amorphous InGaZnO4, In atom (bonded to 5 O and 1 H; to 6 O without the defect; 2.14 Å from the defect) at an O vacancy holding two H (charge 0; as two H on metals; the missing O was bonded to 3 In and 1 Zn; nearest metals In at 2.1 Å, In at 2.3 Å, Zn at 2.3 Å, In at 2.4 Å and Zn at 2.9 Å)
functional: DFT-r2SCAN
remark: not checked against measurements; a learned potential made the glass; includes a lasting rearrangement of the glass; with the core hole its sign may differ
In 1s XPS binding energy shift (initial-state approximation) referenced to the mean of all In sites in the defect-free film: 0.11 eV
initial-state In 1s core-level binding energy shift relative to the same atom in the defect-free structure: 0.43 eV

amorphous In-Ga-Zn oxide (In:Ga:Zn = 1:1:2), In atom (with a share of the trapped electrons; neighbours O at 2.05, 2.12, 2.22 and 2.36 Å; nearest metal In at 2.74 Å; 2.78 Å from the defect) at interstitial H (charge -1; as a hydroxyl; nearest metals Ga at 2.4 Å, In at 2.7 Å, In at 2.8 Å, Zn at 3.0 Å and In at 3.0 Å)
functional: DFT-r2SCAN
remark: not checked against measurements; a learned potential made the glass; it may ionize in a larger cell; metals trap two of the electrons, and in HSE06 such forms are almost never as stable as charge +1; includes a lasting rearrangement of the glass; without the cell's charged background, about 0.2 eV higher per unit of positive charge; with the core hole its sign may differ
In 1s XPS binding energy shift (initial-state approximation) referenced to the mean of all In sites in the defect-free film: 0.13 eV
initial-state In 1s core-level binding energy shift relative to the same atom in the defect-free structure: -0.04 eV

amorphous In2O3, In atom (bonded to 6 O; to 5 O without the defect; 2.87 Å from the defect) at interstitial H (charge -1; as a hydroxyl; nearest metals In at 2.7 Å, In at 2.9 Å, In at 2.9 Å, In at 3.0 Å and In at 3.2 Å)
functional: DFT-r2SCAN
remark: not checked against measurements; a learned potential made the glass; the structure isn't a minimum in HSE06; it may ionize in a larger cell; metals trap two of the electrons, and in HSE06 such forms are almost never as stable as charge +1; includes a lasting rearrangement of the glass; without the cell's charged background, about 0.2 eV higher per unit of positive charge; with the core hole its sign may differ
In 1s XPS binding energy shift (initial-state approximation) referenced to the mean of all In sites in the defect-free film: -0.19 eV
initial-state In 1s core-level binding energy shift relative to the same atom in the defect-free structure: 0.05 eV

amorphous 1:3:6 indium-gallium-zinc oxide, In atom (bonded to 5 O; to 6 O without the defect; 2.43 Å from the defect) at an O vacancy (charge +2; the missing O was bonded to 1 In and 3 Zn; nearest metals Zn at 2.2 Å, In at 2.4 Å, Zn at 2.8 Å, Ga at 3.0 Å and Zn at 3.0 Å)
functional: DFT-r2SCAN
remark: not checked against measurements; a learned potential made the glass; without the cell's charged background, about 0.2 eV higher per unit of positive charge; with the core hole its sign may differ
In 1s XPS binding energy shift (initial-state approximation) referenced to the mean of all In sites in the defect-free film: 0.21 eV
initial-state In 1s core-level binding energy shift relative to the same atom in the defect-free structure: 0.22 eV

amorphous 4:1:1 indium-gallium-zinc oxide, In atom (bonded to 6 O; 2.67 Å from the defect) at an O vacancy (charge +2; the missing O was bonded to 3 In and 1 Zn; nearest metals Zn at 2.1 Å, In at 2.4 Å, In at 2.7 Å, In at 2.8 Å and Ga at 3.2 Å)
functional: DFT-r2SCAN
remark: not checked against measurements; a learned potential made the glass; includes a lasting rearrangement of the glass; without the cell's charged background, about 0.2 eV higher per unit of positive charge; with the core hole its sign may differ
In 1s XPS binding energy shift (initial-state approximation) referenced to the mean of all In sites in the defect-free film: 0.12 eV
initial-state In 1s core-level binding energy shift relative to the same atom in the defect-free structure: 0.36 eV

amorphous 4:2:3 indium-gallium-zinc oxide, In atom (bonded to 5 O; 3.88 Å from the defect) at interstitial H (charge -1; as a hydroxyl; nearest metals Zn at 2.5 Å, In at 2.5 Å, In at 2.5 Å, In at 2.7 Å and Zn at 2.9 Å)
functional: DFT-r2SCAN
remark: not checked against measurements; a learned potential made the glass; it may ionize in a larger cell; metals trap two of the electrons, and in HSE06 such forms are almost never as stable as charge +1; without the cell's charged background, about 0.2 eV higher per unit of positive charge; with the core hole its sign may differ
In 1s XPS binding energy shift (initial-state approximation) referenced to the mean of all In sites in the defect-free film: 0.09 eV
initial-state In 1s core-level binding energy shift relative to the same atom in the defect-free structure: -0.31 eV

amorphous In-Zn oxide (In:Zn = 1:1), In atom (bonded to 5 O; 3.10 Å from the defect) at interstitial H (charge +1; as a hydroxyl; nearest metals Zn at 2.5 Å, Zn at 2.5 Å, In at 2.8 Å, In at 2.9 Å and In at 3.1 Å)
functional: DFT-r2SCAN
remark: not checked against measurements; a learned potential made the glass; without the cell's charged background, about 0.2 eV higher per unit of positive charge; with the core hole its sign may differ
In 1s XPS binding energy shift (initial-state approximation) referenced to the mean of all In sites in the defect-free film: 0.18 eV
initial-state In 1s core-level binding energy shift relative to the same atom in the defect-free structure: 0.03 eV

amorphous 5:1:6 indium-gallium-zinc oxide, In atom (bonded to 6 O; 3.59 Å from the defect) at an O vacancy holding two H (charge 0; as two H on metals; the missing O was bonded to 1 In, 1 Ga and 1 Zn; nearest metals Zn at 1.9 Å, Ga at 1.9 Å, In at 2.3 Å, Zn at 3.4 Å and Zn at 3.5 Å)
functional: DFT-r2SCAN
remark: not checked against measurements; a learned potential made the glass; with the core hole its sign may differ
In 1s XPS binding energy shift (initial-state approximation) referenced to the mean of all In sites in the defect-free film: 0.21 eV
initial-state In 1s core-level binding energy shift relative to the same atom in the defect-free structure: 0.06 eV

amorphous In-Ga-Zn oxide (In:Ga:Zn = 5:1:3), In atom (bonded to 5 O and 1 H; to 6 O without the defect; 1.99 Å from the defect) at an O vacancy holding two H (charge +2; as one H on metal and a hydroxyl; the missing O was bonded to 2 In and 1 Zn; nearest metals In at 2.0 Å, In at 2.1 Å, Zn at 2.3 Å, In at 3.2 Å and Zn at 3.3 Å)
functional: DFT-r2SCAN
remark: not checked against measurements; a learned potential made the glass; without the cell's charged background, about 0.2 eV higher per unit of positive charge; with the core hole its sign may differ
In 1s XPS binding energy shift (initial-state approximation) referenced to the mean of all In sites in the defect-free film: 0.41 eV
initial-state In 1s core-level binding energy shift relative to the same atom in the defect-free structure: 0.66 eV

amorphous indium gallium oxide with an atomic In:Ga ratio of 3:1, In atom (bonded to 5 O; 2.65 Å from the defect) at interstitial H (charge -1; as a hydroxyl; nearest metals In at 2.6 Å, In at 2.6 Å, In at 3.2 Å, Ga at 3.2 Å and In at 3.3 Å)
functional: DFT-r2SCAN
remark: not checked against measurements; a learned potential made the glass; it may ionize in a larger cell; metals trap two of the electrons, and in HSE06 such forms are almost never as stable as charge +1; without the cell's charged background, about 0.2 eV higher per unit of positive charge; with the core hole its sign may differ
In 1s XPS binding energy shift (initial-state approximation) referenced to the mean of all In sites in the defect-free film: 0.04 eV
initial-state In 1s core-level binding energy shift relative to the same atom in the defect-free structure: 0.33 eV

amorphous 3:1:2 indium-gallium-zinc oxide, In atom (bonded to 6 O; 3.06 Å from the defect) at interstitial H (charge +1; as a hydroxyl; nearest metals In at 2.6 Å, In at 2.6 Å, In at 2.7 Å, Ga at 2.8 Å and Ga at 2.9 Å)
functional: DFT-r2SCAN
remark: not checked against measurements; a learned potential made the glass; without the cell's charged background, about 0.2 eV higher per unit of positive charge; with the core hole its sign may differ
In 1s XPS binding energy shift (initial-state approximation) referenced to the mean of all In sites in the defect-free film: 0.14 eV
initial-state In 1s core-level binding energy shift relative to the same atom in the defect-free structure: 0.12 eV

amorphous 2:1:1 indium-gallium-zinc oxide, In atom (bonded to 6 O; 2.72 Å from the defect) at interstitial H (charge -1; as a hydroxyl; nearest metals Ga at 2.5 Å, Ga at 2.6 Å, In at 2.7 Å, In at 2.7 Å and In at 2.8 Å)
functional: DFT-r2SCAN
remark: not checked against measurements; a learned potential made the glass; metals trap two of the electrons, and in HSE06 such forms are almost never as stable as charge +1; includes a lasting rearrangement of the glass; without the cell's charged background, about 0.2 eV higher per unit of positive charge; with the core hole its sign may differ
In 1s XPS binding energy shift (initial-state approximation) referenced to the mean of all In sites in the defect-free film: -0.30 eV
initial-state In 1s core-level binding energy shift relative to the same atom in the defect-free structure: 0.30 eV

amorphous 10:1:1 indium-gallium-zinc oxide, In atom (bonded to 6 O; 2.56 Å from the defect) at interstitial H (charge +1; as a hydroxyl; nearest metals Zn at 2.2 Å, In at 2.6 Å, In at 2.7 Å, In at 2.8 Å and In at 2.9 Å)
functional: DFT-r2SCAN
remark: not checked against measurements; a learned potential made the glass; without the cell's charged background, about 0.2 eV higher per unit of positive charge; with the core hole its sign may differ
In 1s XPS binding energy shift (initial-state approximation) referenced to the mean of all In sites in the defect-free film: 0.10 eV
initial-state In 1s core-level binding energy shift relative to the same atom in the defect-free structure: 0.14 eV

amorphous 2:1:2 indium-gallium-zinc oxide, In atom (bonded to 6 O; 3.49 Å from the defect) at an O vacancy holding one H (charge -1; as H on metal; the missing O was bonded to 1 In, 1 Ga and 2 Zn; nearest metals Ga at 1.5 Å, In at 1.9 Å, Zn at 2.2 Å, In at 3.0 Å and In at 3.6 Å)
functional: DFT-r2SCAN
remark: not checked against measurements; a learned potential made the glass; metals trap two of the electrons, and in HSE06 such forms are almost never as stable as charge +1; without the cell's charged background, about 0.2 eV higher per unit of positive charge; with the core hole its sign may differ
In 1s XPS binding energy shift (initial-state approximation) referenced to the mean of all In sites in the defect-free film: -0.27 eV
initial-state In 1s core-level binding energy shift relative to the same atom in the defect-free structure: -0.24 eV

amorphous 1:2:1 indium-gallium-zinc oxide, In atom (bonded to 5 O and 1 H; to 6 O without the defect; 2.00 Å from the defect) at an O vacancy holding two H (charge 0; as two H on metals; the missing O was bonded to 3 In; nearest metals In at 2.1 Å, In at 2.1 Å, In at 2.1 Å, Ga at 3.2 Å and Zn at 3.7 Å)
functional: DFT-r2SCAN
remark: not checked against measurements; a learned potential made the glass; with the core hole its sign may differ
In 1s XPS binding energy shift (initial-state approximation) referenced to the mean of all In sites in the defect-free film: -0.12 eV
initial-state In 1s core-level binding energy shift relative to the same atom in the defect-free structure: 0.83 eV